Calculated properties

TlPb2OsO6 (space group P21/c, no. 14) | DFT (r2SCAN) | D(E_F) with spin-orbit interaction: 0.23 per eV per atom
LaMgZn (space group Pmma, no. 51) | DFT (r2SCAN) | interband imaginary permittivity ε″ at 3 eV: 6.2 | interband imaginary permittivity ε″ at 5 eV: 4.6